Formula  Symmetry  Theory  Alloy formation enthalpy from the Cm parent compounds Cu<sub>2</sub>CdGeSTe<sub>3</sub> and Ag<sub>2</sub>CdGeSTe<sub>3</sub> [meV per atom]
CuAgCdGeSTe3  P1  MACE-MPA-0 (machine-learned potential)  -1.156